With PBEsol, we obtain for Sc₂S₃ in Fddd, #70 (at 1 gigapascals) (remark: doubtful) a conduction-band effective mass of 0.39 m_e.